Computed values

Al on Hf's site next to Ta on Hf's site in HfO2 (Pca21) (charge -1, spin 1/2, about C1 symmetry, nucleus: Ta with 7 O at 1.97 to 2.33 Å, part of the defect and with the most spin) was studied in DD-PBE0 on HSE06 geometries (remark: transition-metal guests' couplings missed their lab check; much of the isotropic part may be the PAW potential's error; the PAW potential made test molecules' isotropic parts too large; the electron may be partly the host's own; the orbital term is left out, and may be large; the isotropic part lacks core polarization), where its Fermi contact term of the ¹⁸¹Ta hyperfine coupling equals -561 MHz.